Formula & Symmetry & System & Functional & Atomic volume [Å3/atom] \\
\hline
W3CrO12 & Cm & at 20 GPa & r2SCAN & 12 \\